DFT results

hydroxylated β-Ga2O3(010) (5.8 terminal OH/nm², 5.8 bridging OH/nm²), band of the antisymmetric Ga-O stretch of OH bonded to two Ga (mixed with the skeletal bend at OH bonded to two Ga; Ga-O stretch of OH bonded to Ga; 8 modes per cell), supercell cross-section 1.4 nm² / r2SCAN+rVV10 (remark: not checked against measurements; noisy force constants; less sure, as it couples to atoms that were held) / integrated IR absorption intensity per cell, polarised along the surface normal: 16 km/mol
a-InGaZnO (In:Ga:Zn = 1:2:1), O atom (neighbours Ga at 1.89 Å (which has 4 O), Zn at 2.06 Å (4 O), In at 2.11 Å (5 O), In at 2.54 Å (6 O); 3.25 Å from the defect) at interstitial H (charge -1; as H on metal; nearest metals Zn at 1.5 Å, Ga at 2.1 Å, In at 3.3 Å, Zn at 3.4 Å and Ga at 3.5 Å) / r²SCAN (remark: not checked against measurements; a learned potential made the glass; usually not the lowest form at this charge; includes a lasting rearrangement of the glass; without the cell's charged background, about 0.2 eV higher per unit of positive charge; with the core hole its sign may differ) / O 1s binding energy shift without final-state effects, relative to the O average in the defect-free film: 0.10 eV / initial-state O 1s core-level shift (CLS) from the same atom's binding energy in the pristine structure: 0.53 eV